[DD-RSH-CAM] ordered Hf0.5Zr0.5O2 (P-1), Ta_i, atomically ordered alloy: d_min(Ta–O), q = 0 = 2.06 angstrom